Calculated properties

Task: estimate the r²SCAN result for a Zn atom (bonded to 4 O; 3.95 Å from the defect) at an O vacancy (charge 0; the missing O was bonded to 2 In and 1 Ga; nearest metals Ga at 1.6 Å, In at 1.8 Å, In at 2.4 Å, Ga at 3.4 Å and In at 3.6 Å) in amorphous InGaZnO4 of low density (4.75 g/cm³) (remark: such values missed their lab check; a learned potential made the glass).
Answer: ⁶⁷Zn C_Q -19.3 MHz and quadrupole asymmetry parameter η 0.54

Q: What does scalar-relativistic PBE0 give for the isolated neutral O–Co diatomic system (lowest-energy state found, classical scattering from the repulsive branch, as a function of c.m. collision energy) (remark: not checked against measurements)?
A: The momentum transfer cross-section σ$_{mt}$ at a collision energy of 100 eV is 1.97 Å², the momentum transfer cross-section σ$_{mt}$ at a collision energy of 300 eV is 1.16 Å², the momentum transfer cross-section σ$_{mt}$ at a collision energy of 1000 eV is 0.588 Å² and the momentum transfer cross-section σ$_{mt}$ at a collision energy of 3000 eV is 0.258 Å².

Task: estimate the optB88-vdW//rev-vdW-DF2 result for the reaction AlH2(Cp)* → AlH2* + (Cp)* on Al-terminated Al3Ta(110) (remark: the same calculation in rev-vdW-DF2 missed its lab check).
Answer: transition-state energy relative to the adsorbed reactant 0.90 eV and transition-state energy relative to the gas-phase reactant -1.55 eV

Q: What does CCSD(T)//ωB97X-D3(BJ) give for the gas-phase dissociative electron attachment e⁻ + W(O)H2 → WH2⁻ + O (remark: not checked against measurements; some of this molecule's thresholds have a large triples correction)?
A: The thermodynamic energy threshold E$_{thr}$ at 0 K is 6.87 eV.

Task: estimate the LAK on r²SCAN geometries result for an In atom (with a share of the trapped electrons; neighbours O at 2.06, 2.18, 2.21 and 2.35 Å; nearest metal In at 2.77 Å; 3.78 Å from the defect) at interstitial H (charge -1; as a hydroxyl; nearest metals Ga at 2.3 Å, Ga at 2.5 Å, In at 2.7 Å, Ga at 2.9 Å and In at 3.1 Å) in amorphous In-Ga oxide (In:Ga = 1:2) (remark: such values missed their lab check, which had only other elements; a learned potential made the glass; metals trap two of the electrons, and in HSE06 such forms are almost never as stable as charge +1).
Answer: ¹¹⁵In NQCC (C_Q) 316 MHz and quadrupole asymmetry parameter η 0.89

Task: estimate the HISS result for a Ge vacancy near the interface of pseudomorphic Si0.5Ge0.5 on Si(001) (2.1 Å into the Si0.5Ge0.5 from interface 1, at a site bonded to 2 Ge + 2 Si, Fermi level at the VBM of Si0.5Ge0.5, against Ge) (remark: one site in one model; not checked against measurements).
Answer: ΔE$_f$, charge state 0 3.91 eV, ΔE$_f$, charge state -1 4.37 eV and ΔE$_f$, charge state -2 5.09 eV

Q: What does ωB97M-V without VV10//ωB97X-D3(BJ) give for gaseous BH(CO) (name: carbonylhydridoboron) (remark: not checked against measurements)?
A: The electronic contribution to the mean static polarizability is 4.88 Å³.

Q: What does r²SCAN on HSE06 geometries give for Zn-site Cu next to interstitial H in wurtzite zinc monoxide in P6$_3$mc (charge +1, spin 1/2, about Cs symmetry, nucleus: Cu with 3 O at 1.84 to 1.90 Å and 1 H at 1.99 Å, part of the defect and with the most spin) (remark: transition-metal guests' couplings missed their lab check; the orbital term is left out, and may be large)?
A: The dipolar ⁶³Cu hyperfine coupling A$_{dip}$ (A∥ = A$_{iso}$ + 2A_dip) is -216 MHz.

Task: estimate the r²SCAN-D4//ωB97X-D3(BJ) result for the dissociative (e,2e) reaction of gas-phase ScFCl$_2$ leading to neutral ScFCl and the Cl⁺ ion (remark: not checked against measurements).
Answer: thermodynamic energy threshold E$_{thr}$ at 0 K 18.29 eV

Task: estimate the r²SCAN + spin-orbit coupling result for cubic scandium rhodium germanide (Sc$_4$Rh$_7$Ge$_6$) in Im$\bar{3}$m (geometry optimized at the r²SCAN level).
Answer: specific Sharvin conductance, (001) plane 0.337 ×10¹⁵ S/m², specific Sharvin conductance, (110) plane 0.352 ×10¹⁵ S/m² and specific Sharvin conductance, (111) plane 0.355 ×10¹⁵ S/m²

Q: What does PBEsol + Boltzmann transport with a constant mean free path give for hexagonal lithium cobalt germanide (LiCo$_6$Ge$_6$) in P6/mmm (geometry optimized at the r²SCAN level) (remark: not checked against measurements)?
A: The transverse ordinary magnetoresistance Δρ/ρ$_0$ (three-axis mean, B × mean free path = 100 T·nm) is 2.4 %, the transverse ordinary magnetoresistance Δρ/ρ$_0$ (three-axis mean, B × mean free path = 1000 T·nm) is 44 %, the ordinary (orbital) longitudinal magnetoresistance averaged over three axes at a field–mean-free-path product of 100 T nm is 1.6 % and the ordinary (orbital) longitudinal magnetoresistance averaged over three axes at a field–mean-free-path product of 1000 T nm is 26 %.

Q: What does r²SCAN+rVV10 give for a slab model of the tetragonal ZrO$_2$ (110) surface (P42/nmc, free-standing, 6 cation layers) (indexed using lattice parameters 3.6, 3.6 and 5.2 Å, applied biaxial strain of -3%, nothing adsorbed) (remark: not checked against measurements; it may have no barrier to the lower form; only metastable; the k-mesh can miss a band edge)?
A: The E$_{ea}$ relative to the bulk conduction-band edge (mean of both sides) is 3.87 eV.

Task: estimate the r²SCAN with HSE06 band edges result for substitutional C in alpha-germanium (remark: this method missed its lab check).
Answer: only stable charge state 0.00 e

Task: estimate the rev-vdW-DF2 result for AlClF adspecies on the Al termination of Al$_3$Ti(110).
Answer: net charge of the adsorbed species by Bader analysis -0.71 e, work function shift on adsorption at 1 adsorbate per 1.4 nm² 0.38 eV and upper end of the adsorbate's harmonic vibrational spectrum 504 1/cm

Task: estimate the r²SCAN ΔSCF on r²SCAN+rVV10 geometries result for a C atom (in C2H8NSi; bonded to 3 H and N; one of 2 alike) of the adsorbed product of the step O-SiH(NMe2)2* → O-SiH2(NMe2)* + MeN=CH2 (earlier: SiH(NMe2)3 binds at O-H and loses NMe2 as HNMe2) on amorphous SiO$_2$ with a surface OH density of 4.1 nm⁻² (coverage 0.69 × 10¹⁴ cm⁻²) (remark: not checked against measurements; one small patch, and a learned potential made the glass; the surface is metastable, as it has a lower form; the product may have lower forms).
Answer: C 1s XPS chemical shift vs. gas-phase SiH[N(CH3)2]3 (C bonded to 3 H and N) 0.30 eV, initial-state C 1s CLS (ref.: C bonded to 3 H and N in gas-phase TDMAS, SiH(NMe2)3) 0.97 eV and final-state (screening) part of the C 1s shift (relative to C bonded to 3 H and N in gaseous SiH(NMe2)3) -0.67 eV

Q: What does r²SCAN+rVV10 with HSE06 band edges give for interstitial Pt in hexagonal boron nitride (remark: a lower state may be missing; such peaks were too low in GaN)?
A: The PL peak position for radiative hole capture by the -2 charge state is 3.02 eV.

Q: What does r²SCAN+rVV10//rev-vdW-DF2 give for Al(EtCp)(CH3) adsorbed on Al/Ir-terminated IrAl(110) (remark: the same calculation in rev-vdW-DF2 missed its lab check)?
A: The E$_{form}$ (ref. Al(s), CH$_4$(g), H$_2$(g)) is 4.80 eV.

Q: What does r²SCAN+rVV10 give for the etch step *AlI2 + *I → AlI3(g) (the Al is an adatom, and takes I from the terrace) on Al(111) with 0.9 I per nm² on its terrace (1.10 nm² cell) (remark: not checked against measurements)?
A: The ΔE$_{rxn}$ (to separated products) is 1.48 eV, the reaction energy to the adsorbed products, before desorption is -0.24 eV and the desorption energy of the volatile product is 1.72 eV.

Task: estimate the PBE0-D3(BJ) result for gaseous Sb(vinyl)Cl2.
Answer: Sb-L bond length (L bound through C) 2.118 angstrom, Sb-L bond length (L bound through Cl) 2.350 angstrom, IAO charge on the central Sb 0.98 e and Q$_{Bader}$ of the central Sb 1.46 e

Task: estimate the r²SCAN result for an O atom (bonded to 2 In and 1 Ga; 3.22 Å from the defect) at interstitial H (charge -1; as a hydroxyl; nearest metals Ga at 2.3 Å, In at 2.7 Å, Ga at 2.9 Å, In at 2.9 Å and Ga at 2.9 Å) in non-crystalline In–Ga–Zn oxide with [In]:[Ga]:[Zn] = 2:2:1 (remark: such values missed their lab check; a learned potential made the glass; metals trap two of the electrons, and in HSE06 such forms are almost never as stable as charge +1).
Answer: ¹⁷O C_Q -2.70 MHz and quadrupole asymmetry parameter η 0.82

Q: What does a collision-limit estimate on CCSD(T)//PBE0-D3(BJ) give for the gas-phase reaction Ga(OEt) → Ga + OEt (remark: not checked against measurements)?
A: The log10 of the upper limit to the high-pressure-limit rate constant (s⁻¹) at 200 °C is -27.6, the log10 of the upper limit to the high-pressure-limit rate constant (s⁻¹) at 300 °C is -19.8 and the log10 of the upper limit to the high-pressure-limit rate constant (s⁻¹) at 400 °C is -14.3.

Task: estimate the LC-ωPBE-D3(BJ)/SMD//B3LYP-D4 result for the Si-O bond-breaking step in wet etching of Al silicate by aqueous OH⁻ (cluster model Si(OH)$_3$-OAl(OH)$_2$(H$_2$O)) (associative pathway, 3 additional explicit waters, etchant concentration 1 mol/L) (remark: this method missed its lab check; the metal has fewer neighbors than in many solids, so may react far more easily than its film; the metal may hold too few waters; forms with a further bridge, which can be much lower, were left out).
Answer: activation free energy at 25 °C (largest rise from the reactants or any earlier minimum) 109.5 kJ mol⁻¹ and log10 of the per-bond transition state theory rate in s⁻¹ at 25 °C in 1 M etchant -6.4

Q: What does r²SCAN+rVV10//rev-vdW-DF2 give for the cleavage of adsorbed HCHO into adsorbed HCO and one H adatom on the Si-terminated (021) face of TiSi$_2$ in the C49 structure (lattice constants ordered a < c < b) (remark: the same calculation in rev-vdW-DF2 missed its lab check; the surface itself rearranges)?
A: The transition-state energy relative to the adsorbed reactant is 1.22 eV.

Task: estimate the r²SCAN+rVV10 result for wurtzite GaN with Ge on 6.25% of the cation sites and compensating vacancies on 2.08% of the cation sites (stress-free, one quasi-random Ga44Ge3N48 cell) (remark: not checked against measurements).
Answer: a 3.175 angstrom and unit-cell parameter c 5.171 angstrom